At the r²SCAN+rVV10 level, a surface W atom (bonded to 10 W, and to O and 2 N of the adsorbate; 0.1 Å above the adsorbate-free surface's top heavy atom) beside intact adsorbed N2O on clean W(110) surface (adsorbed at a surface density of 0.88 × 10¹⁴ per cm²) (remark: at best metastable, as a reacted form is lower) shows a W-W bond length (min) of 2.69 Å, an upper end of the W–W bond-length range of 3.46 Å, a W–O bond length to the adsorbate of 2.01 Å, a closest W–N contact distance to the adsorbate of 2.11 Å and a longest W–N(ads) bond length of 2.36 Å.